## B1 P2 Rb3(11-1) surface (space group C2/c, No. 15), outermost layer Rb, subsurface P
r²SCAN+rVV10 results
specific surface energy: 0.29 J/m^2

## Ba5 Fe4 S11(100) surface (space group Pmn21, No. 31), outermost layer S, subsurface Ba and BaS
r²SCAN+rVV10 results
theoretical band gap energy at the crystal face: 0.87 eV

## Rb4P2S6·6H2O (space group P21/c), (010) surface, ending in RbO over SH2
r2SCAN results
shift of the outer O atoms toward the vacuum, relative to the slab midplane: 0.34 Å
shift of the outer Rb atoms toward the vacuum, relative to the slab midplane: -0.42 Å

## Al1 Co4 Mn3(101) surface (space group I4/mmm, No. 139), outermost layer half a layer of Al, subsurface Co
r2SCAN results
local moment on the manganese atoms nearest the surface: 3.55 μB

## Nb2 Pt1 Rh1(001) surface (space group I4/mmm, No. 139), outermost layer RhPt, subsurface 2 Nb
r2SCAN results
workfunction: 4.46 eV

## m-ZrO2, F at an interstitial site complexed with a C substitutional on O
r2SCAN results
remark: C_O–F_i(0) can rearrange into a lower defect; the host may rearrange around C_O–F_i(0); C_O–F_i can rearrange into a lower defect
metastable transition level ε(+/0) measured from the VBM: 1.89 eV

## Ag2 Hg1 Se2 Si1 Te2(100) surface (space group C2, No. 5), outermost layer Ag, subsurface Te, from the bulk band edges
r²SCAN+rVV10 results
CBM depth below vacuum: 4.38 eV

## Mg5 P4 Sr1(10-10) surface (space group P-3m1, No. 164), outermost layer half a layer of SrMg, subsurface Mg2P2
r2SCAN results
specific surface energy: 0.96 J/m^2

## Ca2CoWO6 (space group P21/c), (001) surface, ending in half a plane of Ca2O2 over 2 O
r²SCAN+U results
local moment on the cobalt atoms nearest the surface: 2.52 μB

## CaSrO (75.4% Ca) (space group Fm-3m, No. 225), random alloy
r2SCAN results
avg. NN spacing (Ca–O): 2.43 Å
avg. NN spacing (Sr–O): 2.51 Å

## half-Heusler NbRuSb(110) surface, outermost layer NbRuSb, subsurface NbRuSb, from the bulk band edges
HSE06 results
E_vac − E_VBM: 4.50 eV

## Ga1 Mg2 N4 P1 (space group Pmn21, No. 31), Al substitutional on Mg, under the most favorable growth conditions for the defect
r²SCAN with HSE06 band edges results
defect formation energy of the +1 charge state for EF at the valence band edge: -1.85 eV

## Au1 In1 S1 (space group P21/c, No. 14), In on the S site, under the most favorable growth conditions for the defect
r²SCAN with HSE06 band edges results
remark: further charges may be stable
defect formation energy of the -3 charge state for EF at the valence band edge: 6.69 eV

## Ba1 F2 O7 Si2 Y2 (space group P-1, No. 2), Al substitutional on Si, atomic position 2i: 0.27, 0.93, 0.22
HSE06 results
remark: further charges may be stable
transition level ε(0/−) measured from the VBM: 0.80 eV
transition level ε(0/−) measured down from the CBM: 6.13 eV

## W2Se3S (space group P-6m2), neutral S vacancy, S-rich
r²SCAN+rVV10 results
energy of formation with atoms fixed at their unrelaxed positions: 3.87 eV
net moment change: 0.0 μB

## Ge2 Se1 Te1 (space group R3m, No. 160), F substitutional on Se
r²SCAN+rVV10 with HSE06 band edges results
transition level ε(+/0) measured from the VBM: 0.04 eV
transition level ε(+/0) measured down from the CBM: 0.42 eV
transition level ε(0/−) measured from the VBM: 0.18 eV
transition level ε(0/−) measured down from the CBM: 0.27 eV